Calculated properties

Calculations on As2 Ca1 P1 (P-1, triclinic) with hybrid DFT (HSE06) yield an assured hole density-of-states effective mass (HSE06) of 0.53 m0.